## PtPdNi4 (C2/m, monoclinic)
PBEsol+Gutzwiller results
mass enhancement by the Gutzwiller approximation: 1.23
electronic heat capacity coefficient γ by the Gutzwiller approximation, per formula unit: 43.3 mJ/(mol K²)
root-mean-square local moment along one axis by the Gutzwiller approximation, on the most magnetic site: 1.15 μB

## rutile VO2 (P42/mnm)
PBEsol+Gutzwiller results
mass enhancement by the Gutzwiller approximation: 1.14
electronic heat capacity coefficient γ by the Gutzwiller approximation, per formula unit: 9.3 mJ/(mol K²)
root-mean-square local moment along one axis by the Gutzwiller approximation, on the most magnetic site: 1.52 μB

## Ni5Ca (P6/mmm, hexagonal), u: 4.0
PBEsol+Gutzwiller with U = 4 eV results
mass enhancement by the Gutzwiller approximation: 1.08
electronic heat capacity coefficient γ by the Gutzwiller approximation, per formula unit: 22.1 mJ/(mol K²)
root-mean-square local moment along one axis by the Gutzwiller approximation, on the most magnetic site: 0.98 μB